Calculated properties

Compound	System	Theory	Remark	Result
the aqueous conversion of [Cu(H3SiO4)2(H2O)4] (octahedral, doublet, ligand bound by 2 O, protonated at O ×6) to [Cu(H3SiO4)2(H2O)2] (square planar, doublet, ligand bound by 2 O, protonated at O ×6)	balanced by liquid water; ligand, in any protonation state: silicate	LC-ωPBE-D3(BJ)/SMD//B3LYP-D4 with no outer waters	not checked against measurements	standard Gibbs energy change at 25 °C -23.9 kJ mol⁻¹
polar orthorhombic (Pca21) ZrO2	stress-free, lowest unconstrained path found for polarization reversal in 32 formula units	HSE06 on r²SCAN+rVV10 geometries	-	computed bandgap energy (at the transition state) 5.81 eV
Ge-Ge scission by H2O(l) (Ge model cluster: GeH2(GeH3)-GeH3)	3 further explicit waters, in pure water, direct path with no adduct	r²SCAN-D4/SMD//B3LYP-D4	this method missed its lab check; no saddle was found, so a constrained structure stands in for it	Gibbs free energy of the first transition state (Ge-O bond formation and Ge-Ge bond cleavage) relative to the separated reactants at 25 °C 170.7 kJ mol⁻¹
a 3-atom Mn cluster on monolayer MoS2	lowest form found, unreacted with the surface	GGA-PBEsol	the same calculation in r2SCAN+rVV10 missed its lab check; rests on an intact structure that is metastable against reacting with the surface; its magnetic state differs between methods	energy gain per atom on clustering of isolated adatoms (positive if clustering is favourable) 1.05 eV; E_detach (one atom to an isolated adatom) 1.80 eV; average binding energy per atom of the supported cluster, free-atom reference (positive = bound) 2.42 eV
amorphous form of InGaZnO4	H atom (neighbours In at 1.86 Å (which has 4 O), In at 2.19 Å (5 O); nearest O at 2.47 and 2.50 Å) at interstitial H (charge -1; as H on metal; nearest metals In at 1.9 Å, In at 2.2 Å, Ga at 2.6 Å, Ga at 2.6 Å and Zn at 2.8 Å)	HSE06 on r²SCAN geometries	such values missed their lab check, which had only other elements; a learned potential made the glass; usually not the lowest form at this charge	²H quadrupole coupling C_Q (eQV_zz/h) 0.033 MHz; quadrupole asymmetry parameter η 0.37
loss of one Cl atom from adsorbed SiClCH3 to the Ru(0001) surface, leaving SiCH3* and Cl*	-	harmonic transition-state theory on rev-vdW-DF2	this method missed its lab check on barriers	log10 of the forward rate constant in s⁻¹ at 200 °C 12.1; log10 of the forward rate constant in s⁻¹ at 300 °C 12.1; log10 of the forward rate constant in s⁻¹ at 400 °C 12.2; common logarithm of the rate constant of the back reaction in s⁻¹ per site, at 300 °C and unit coverages 5.4
amorphous SiO2 with 4.1 OH per nm²	reaction OH* + HexSH → C6H13S* + H2O (HexSH = hexanethiol), 1.45 nm² cell	rev-vdW-DF2//r²SCAN+rVV10	not checked against measurements; one patch of a glass that a learned potential made; the slab has a lower form	E(adsorbed products) − E(separated reactants) -0.05 eV; energy of the separated products relative to the separated reactants 0.29 eV; energy of the separated products relative to the separated reactants, with surface annealing 0.17 eV; by-product desorption energy 0.35 eV
amorphous Si3N4 with 4.3 NH2 and 4.3 NH per nm²	reaction N-H* + HfCl4 → N-HfCl3* + HCl at a full inhibitor layer of butylamine (bound by BuNH2 → C4H11N*; 1.7 per nm²), less one molecule per cell,, 1.16 nm² cell, gas at 10 Pa	transition-state theory on rev-vdW-DF2//r²SCAN+rVV10	not checked against measurements; from a constrained structure, not a true saddle; its edge-sharing tetrahedra may be unusually reactive; one patch of a glass that a learned potential made; the products lie above the transition state; the slab has a lower form; with estimated vibrations	log10 of the net turnover frequency in s⁻¹ at 150 °C, neglecting competing reactions -2.8; log10 of the net turnover frequency in s⁻¹ at 250 °C, neglecting competing reactions 0.9; log10 of the net turnover frequency in s⁻¹ at 350 °C, neglecting competing reactions 3.3
otherwise H-covered Si(110)	band of the Si-H stretch of SiH bonded to Ge (one mode per cell) at the reacting site after the step SiH2Cl* → SiH* + HCl(g) (at two bonded surface atoms (Ge-SiH2Cl and Ge-H)), 1.3 nm² cell	GGA-PBEsol	not checked against measurements; the product may have lower forms; rough, from few k-points	total in-plane IR intensity per cell (both components added) 250 km/mol
gas-phase ion-pair formation e⁻ + TaCl4(NEtMe) → TaCl3(NEtMe)⁺ + Cl⁻ + e⁻	-	r²SCAN-D4//ωB97X-D3(BJ)	not checked against measurements	thermodynamic energy threshold E_thr at 0 K 6.55 eV
amorphous HfO2 network	reaction Hf-O + HBr → Hf-Br + H-O of one molecule with one Hf-O bond, at one 2.12 Å bond picked as typical, with the attacked Hf bonded to 6 O, and the leaving O to 4 Hf at angles of 89°, 102° and 137° to the bond	r²SCAN+rVV10	a learned potential made the glass; other bonds change too; the molecule falls apart with no barrier	ΔE_ZPE for the reaction (starting from the free gas and the empty glass) 0.17 eV
gas-phase dissociation SiMe3(NMe2)⁺ → SiMe2(NMe2) + CH3⁺	-	ωB97M-V//ωB97X-D3(BJ)	not checked against measurements	energy of dissociation at 0 K 6.15 eV
Ru/Cu(111) (single adatom, 1.5% biaxial compression)	-	r²SCAN+rVV10	not checked against measurements	adatom migration barrier for hopping in the most favourable direction 0.015 eV
La-doped, O-deficient tetragonal ZrO2 (P42/nmc) with La on 6.25% of cation sites and compensating vacancies on 1.56% of O sites	clamped to the polar phase's (001) plane at -1% biaxial strain, in its own lowest orientation, one quasi-random Zr30La2O63 cell	LDA	not checked against measurements	shortest edge length of the pseudo-cubic unit cell 4.991 Å; middle pseudocubic lattice parameter 5.082 Å; longest pseudocubic lattice parameter 5.187 Å
gas-phase reaction IrCl(CO)3 + CH3OH → Ir(CH3O)(CO)3 + HCl	-	ωB97X-D3(BJ)	-	length of the reacting Ir–Cl bond in the first reactant 2.33 Å; MBO(Ir–Cl) for the reacting bond in the first reactant 0.75; q(Ir) (Hirshfeld, reactant 1) 0.00 e; d(H–O) of the reacting bond in the second reactant 0.96 Å; Mayer bond order of the reacting H-O bond in the second reactant 0.98
hydrogenated a-Si containing 10 atomic percent hydrogen (represented by H12Si108)	one Ar atom, at one cell's bottleneck, in a ring of 16 Si atoms, centred 1.36 Å from the nearest atom of the undisturbed glass, closest contact Ar to H 2.23 Å	rev-vdW-DF2 on r²SCAN+rVV10 geometries	not checked against measurements; a learned potential made the glass	E_TS − E_gas for permeation (TS: highest point of the easiest path through the glass, gas: free-gas reference state) 1.91 eV; activation energy for diffusion, from the most stable site to the top of the easiest path through the glass 1.73 eV
[Ge(C2H4NO2)(OH)3] in water	trigonal bipyramidal, singlet, ligand bound by 1 O on N and 1 carbonyl O, protonated at amide N; ligand, in any protonation state: acetohydroxamate	B3LYP-D4/C-PCM with no outer waters	-	bond length from Ge to the ligand's O on N 1.881 Å; bond length from Ge to the ligand's carbonyl O 2.081 Å; shortest Ge–O(hydroxo) bond distance 1.787 Å; longest Ge–O(hydroxide) bond length 1.809 Å
cleavage of hydrogen from surface-bound CNH, with CN and H both staying adsorbed, on C54-TiSi2(111) terminated by silicon	-	rev-vdW-DF2	this method missed its lab check; the surface itself rearranges	activation energy from the adsorbed reactant 1.04 eV
benzene adsorbed on Ir(111), with a quarter layer of O in fcc hollows (2×2)	coverage 0.98 per nm², intact	r²SCAN+rVV10	a bond of the surface opens	deformation energy of the substrate 2.44 eV; deformation energy of the adsorbate 3.28 eV; interaction energy of the deformed adsorbate and surface -7.49 eV; adsorption energy contribution from nonlocal vdW correlation -0.78 eV
bare tungsten(110)	reaction HfCp(NMe2)3 → C11H22HfN3* + H* (by C-H scission; HfCp(NMe2)3 = (cyclopentadienyl)tris(dimethylamido)hafnium) at a full inhibitor layer of pyrrole (bound by pyrrole → C4H4N* + ½ H2; 4.7 per nm²), 1.48 nm² cell	r²SCAN+rVV10	not checked against measurements	transition-state energy relative to the separated reactants 0.88 eV; E_a from the adsorbed state 1.94 eV; change in transition-state energy due to the inhibitor (inhibited − uninhibited, most favorable site on each) 4.09 eV
(10-10)-oriented 180° domain wall in Ga0.630Sc0.370N with the wurtzite structure	the zigzag inversion boundary IDB*, one random arrangement of 216 sites	PBEsol on r²SCAN+rVV10 geometries	not checked against measurements	domain wall energy 177 mJ/m²; mean domain-wall motion barrier (rigid planar wall, one step) 284 mJ/m²
gaseous Co(SiCl3)(CO)2	name: dicarbonyl(trichlorosilyl)cobalt	ωB97M-V//ωB97X-D3(BJ)	not checked against measurements	anion VDE 3.27 eV
amorphous Y2O3	reaction Y-O + HF → Y-F + H-O of one molecule with one Y-O bond, at one 2.25 Å bond picked as typical, with the attacked Y bonded to 6 O, and the leaving O to 4 Y at angles of 97°, 100° and 149° to the bond, in the product	r²SCAN+rVV10	a learned potential made the glass; other bonds change too; the molecule falls apart with no barrier; the attacked bond doesn't fully break	QTAIM charge of the attacked Y center 2.22 e; Bader charge of the leaving oxygen -1.42 e; atoms-in-molecules (AIM) net charge of the molecule's fluorine -0.84 e; net Bader charge on the transferring H 0.60 e
free pair of neutral manganese and ruthenium atoms	lowest electronic state found, relative to the separate atoms	scalar-relativistic LDA	not checked against measurements	pair interaction energy at an interatomic distance of 0.25 Å 11140.9 eV; pair interaction energy at an interatomic distance of 0.3 Å 7216.6 eV; pair interaction energy at an interatomic distance of 0.35 Å 4827.7 eV; pair interaction energy at an interatomic distance of 0.4 Å 3362.9 eV; pair interaction energy at an interatomic distance of 0.45 Å 2402.6 eV; pair interaction energy at an interatomic distance of 0.5 Å 1759.0 eV